DFT results

amorphous Zr57Ti43 oxide
functional: r²SCAN+rVV10
remark: a learned potential made the glass
dens.: 4.955 g/cc
modulus of elasticity: 129 GPa
mean coordination of the cations: 6.26
average bond length: 2.062 Å
formation energy per atom (E_form): -3.51 eV per atom

melt-quenched amorphous LaSiOxNy (La:Si = 65:35, O:N = 80:20)
functional: DFT-r2SCAN
remark: a learned potential made the glass
formation energy per atom (ΔEf): -3.042 eV per atom